Computed values

GFN1-xTB (tight binding) run on trigonal Sn4Si3C (P3m1), (0001) plane strained biaxially by +1.5% finished: atomic volume = 24 Å3/atom